Calculations on solid Al(C4H10O)Cl3 (C4H10O has SMILES CCOCC) (molecular crystal, space group P21/c, 4 formula units per primitive cell) with r²SCAN-D4//rev-vdW-DF2 (remark: the same calculation in rev-vdW-DF2 missed its lab check on differences between like compounds) yield a static-lattice sublimation energy of 90.3 kJ mol⁻¹, an enthalpy of sublimation at 298 K of 86.2 kJ mol⁻¹ and a D4 contribution to ΔE_sub (static) of 39.6 kJ mol⁻¹.

With PBE0-D4//rev-vdW-DF2, we obtain for solid Ru(cod)(acac)2 (molecular crystal, space group P21/c, 4 formula units per primitive cell) (remark: the same calculation in rev-vdW-DF2 missed its lab check on differences between like compounds) a static-lattice sublimation energy of 111.4 kJ mol⁻¹, an approximate solid-to-gas enthalpy change at 298 K (static energy change − 2RT) of 106.4 kJ mol⁻¹ and a D4 contribution to ΔE_sub (static) of 126.5 kJ mol⁻¹.

Calculations on the sublimation 1/2 Zr2(C8H13O3)2(OiPr)6(s) → ZrC17H34O6(g) (C8H13O3 has SMILES CC([O-])=CC(=O)OC(C)(C)C) (molecular crystal, space group P-1, 2 formula units per primitive cell) with r²SCAN-D4//rev-vdW-DF2 (remark: the same calculation in rev-vdW-DF2 missed its lab check on differences between like compounds) yield a static-lattice sublimation energy of 166.8 kJ mol⁻¹ and an enthalpy of sublimation at 298 K of 162.7 kJ mol⁻¹.

With r²SCAN-D4//rev-vdW-DF2, we obtain for solid Rh(C8H8)(C5H5) (C8H8 has SMILES C1=CC=CC=CC=C1) (molecular crystal, space group P21/c, 4 formula units per primitive cell, hypothetical packing copied from the Co analogue) (remark: the same calculation in rev-vdW-DF2 missed its lab check on differences between like compounds) a static-lattice sublimation energy of 94.3 kJ mol⁻¹, an approximate solid-to-gas enthalpy change at 298 K (static energy change − 2RT) of 89.4 kJ mol⁻¹ and a D4 contribution to ΔE_sub (static) of 60.9 kJ mol⁻¹.

With PBE0-D4//rev-vdW-DF2, we obtain for solid W(C5Me5)(CF3)(CO)3 (CF3 has SMILES F[C-](F)F) (molecular crystal, space group Pna21, 4 formula units per primitive cell) (remark: the same calculation in rev-vdW-DF2 missed its lab check on differences between like compounds) a static-lattice sublimation energy of 100.4 kJ mol⁻¹, an approximate solid-to-gas enthalpy change at 298 K (static energy change − 2RT) of 95.5 kJ mol⁻¹ and a D4 contribution to ΔE_sub (static) of 94.3 kJ mol⁻¹.

With r²SCAN+rVV10//rev-vdW-DF2, we obtain for solid Ga(C9H11F6N2O)(Me)2 (C9H11F6N2O has SMILES CN(C)CCN=C(C=C([O-])C(F)(F)F)C(F)(F)F) (molecular crystal, space group P21/c, 4 formula units per primitive cell, hypothetical packing copied from the In analogue, an ordered model of a disordered crystal) (remark: the same calculation in rev-vdW-DF2 missed its lab check on differences between like compounds) a static-lattice sublimation energy of 118.9 kJ mol⁻¹ and an enthalpy of sublimation at 298 K of 112.7 kJ mol⁻¹.

Calculations on solid Ru(cod)(C7H5F3) (C7H5F3 has SMILES FC(F)(F)c1ccccc1) (molecular crystal, space group P212121, 4 formula units per primitive cell) with r²SCAN-D4//rev-vdW-DF2 (remark: the same calculation in rev-vdW-DF2 missed its lab check on differences between like compounds) yield a static-lattice sublimation energy of 99.9 kJ mol⁻¹, an approximate solid-to-gas enthalpy change at 298 K (static energy change − 2RT) of 94.9 kJ mol⁻¹ and a D4 contribution to ΔE_sub (static) of 64.1 kJ mol⁻¹.

Calculations on the phase change ZnCl2 (solid) → ZnCl2 (gas) (framework structure, space group I-42d, 2 formula units per primitive cell) with r²SCAN+rVV10//rev-vdW-DF2 (remark: the same calculation in rev-vdW-DF2 missed its lab check on differences between like compounds) yield a static-lattice sublimation energy of 155.9 kJ mol⁻¹ and an enthalpy of sublimation at 298 K of 152.4 kJ mol⁻¹.

With rev-vdW-DF2, we obtain for solid In(C5H6ClO2)3 (C5H6ClO2 has SMILES CC(=O)C(Cl)=C(C)[O-]) (molecular crystal, space group C2/c, 2 formula units per primitive cell, hypothetical packing copied from the Fe analogue) (remark: this method missed its lab check on differences between like compounds; this functional's sublimation energies depend on the pseudopotentials) a static-lattice sublimation energy of 159.1 kJ mol⁻¹, an approximate solid-to-gas enthalpy change at 298 K (static energy change − 2RT) of 154.2 kJ mol⁻¹, a ΔE (crystal → unrelaxed gas-phase molecules) of 163.3 kJ mol⁻¹ and a monomer relaxation energy E(optimized) − E(crystal geometry) of -4.2 kJ mol⁻¹.

With rev-vdW-DF2, we obtain for solid-phase BiCl3 (molecular crystal, space group Pnma) (remark: this method missed its lab check on differences between like compounds; the crystal's bond lengths may be wrong, to judge by measurements; the molecule's bonding changes as it leaves the crystal; this functional's sublimation energies depend on the pseudopotentials) a static-lattice sublimation energy of 123.8 kJ mol⁻¹, an enthalpy of sublimation at 298 K of 119.1 kJ mol⁻¹, a ΔE (crystal → unrelaxed gas-phase molecules) of 195.9 kJ mol⁻¹ and a monomer relaxation energy E(optimized) − E(crystal geometry) of -72.1 kJ mol⁻¹.

Calculations on the sublimation 1/2 Ga2(dmae)2(Me)4(s) → GaC6H16NO(g) (molecular crystal, space group Pna21, hypothetical packing copied from the In analogue) with rev-vdW-DF2 (remark: this method missed its lab check on differences between like compounds; this functional's sublimation energies depend on the pseudopotentials) yield a static-lattice sublimation energy of 104.5 kJ mol⁻¹ and an enthalpy of sublimation at 298 K of 99.6 kJ mol⁻¹.

With r²SCAN+rVV10//rev-vdW-DF2, we obtain for solid Ir(C7H5O2)(CO)2 (C7H5O2 has SMILES O=c1cccccc1[O-]) (molecular crystal, space group P21/c, 4 formula units per primitive cell, hypothetical packing copied from the Rh analogue) (remark: the same calculation in rev-vdW-DF2 missed its lab check on differences between like compounds) a static-lattice sublimation energy of 127.2 kJ mol⁻¹ and an approximate solid-to-gas enthalpy change at 298 K (static energy change − 2RT) of 122.3 kJ mol⁻¹.